formula; space group; case; functional; remark; result
Mo3W5; P-4m2; -; DFT (PBEsol); doubtful; electronic DOS in a window of about ±0.2 eV centered on the Fermi energy 0.463 states/eV per atom
Mo3Ru; Immm; -; MS0; -; "electronic DOS in a window of about ±0.2 eV centered on the Fermi energy 0.877 states/eV per atom; mean Fermi speed 4.496 10⁵ m/s"
Ti2W3; R-3m; -; hybrid DFT (HSE06); -; electronic DOS in a window of about ±0.2 eV centered on the Fermi energy 0.874 states/eV per atom
InAgSSe; R-3m; on the lattice of YAgSSe; hybrid DFT (HSE06); -; electronic DOS in a window of about ±0.2 eV centered on the Fermi energy 0.189 states/eV per atom